First-principles data

| Formula | Case | Functional | Remark | Core-level Si 2p3/2 binding energy (from the vacuum level of the adsorbate-free surface, calibrated to one measured line) [eV] | Core-level Si 2p3/2 binding-energy shift (relative to the substrate's own line) [eV] | Initial-state part of the Si 2p3/2 shift (relative to the substrate's own line) [eV] | Final-state (screening) part of the Si 2p3/2 shift (relative to the substrate's own line) [eV] |
|---|---|---|---|---|---|---|---|
| OH/H-terminated Si(100)-(2×1) (one of each per dimer, all OH on the same side of the dimer row) | surface Si atom (bonded to H and 2 Si, and to O of the adsorbate; 1.5 Å below the adsorbate-free surface's top heavy atom) beside reacted SO2 (inserted into a surface Si-Si bond), adsorption density 0.85 nm⁻² | r2SCAN ΔSCF on r2SCAN+rVV10 geometries | its lab check passed, but had no case like this; the surface is metastable, as it has a lower form; other products may be lower | 104.72 | 1.15 | 0.58 | 0.57 |